Crystal	Theory	Remark	Result
amorphous (ZrO2)0.851(Ta2O5)0.121(La2O3)0.029	r²SCAN+rVV10	a learned potential made the glass	mass per unit volume 6.258 g/cm³; modulus of elasticity 132.607 GPa; average cation coordination number 6.606; mean bond length ⟨d⟩ 2.134 Å; formation energy per atom -3.532 eV/atom
amorphous (Al2O3)0.627(SiO2)0.305(Y2O3)0.068	r²SCAN+rVV10	a learned potential made the glass	mass per unit volume 3.210 g/cm³; modulus of elasticity 132.706 GPa; average cation coordination number 4.628; mean bond length ⟨d⟩ 1.842 Å; formation energy per atom -3.217 eV/atom
amorphous Al0.53Mg0.47O0.543N0.481	r²SCAN+rVV10	a learned potential made the glass	mass per unit volume 2.916 g/cm³; modulus of elasticity 156.033 GPa; average cation coordination number 4.234; mean bond length ⟨d⟩ 1.953 Å; formation energy per atom -2.114 eV/atom
amorphous Co50Fe39B11	r²SCAN	a learned potential made the glass	volumetric mass density 8.08 g/cm³
amorphous Al60Sc21Si14Hf5 oxynitride with 31% N	r²SCAN+rVV10	a learned potential made the glass	mass per unit volume 3.673 g/cm³; modulus of elasticity 161.820 GPa; average cation coordination number 4.710; mean bond length ⟨d⟩ 1.916 Å; formation energy per atom -2.691 eV/atom
amorphous HfO1.195N0.537	r²SCAN+rVV10	a learned potential made the glass	volumetric mass density 9.88 g/cm³
amorphous Ge29As21Te42Se8	r²SCAN+rVV10	a learned potential made the glass	volumetric mass density 5.14 g/cm³
amorphous Ge27Si17As13Te43	a learned potential	-	density (d) 4.769 g/cm³; atomic number density ρ_0 32.273 atoms/nm³; mean number of nearest neighbours per atom 3.048